Computed values

MgPbF6 (space group R-3), In-on-Pb substitution, 1 in 4
functional: LDA
remark: doubtful: it includes the strain energy of another functional's geometry
ΔE_sub: 0.37 eV

gadolinium sesquioxide, (0001) slab, about 12 Å thick, with S for the outermost O
functional: LAK
largest local magnetic moment (spin contribution): 6.721 μ_B